Simulation summary

HSE06 predicts that Cr2 Mn1 O8 Ti1 (space group Cm) has a maximum site-projected spin moment of 2.635 Bohr magnetons.